Simulation summary

When Cl5In2MnNa (Cmc2_1) is calculated with HSE, the largest magnitude of the magnetisation integrated over one Mn-centred atomic sphere is 4.39 Bohr magnetons.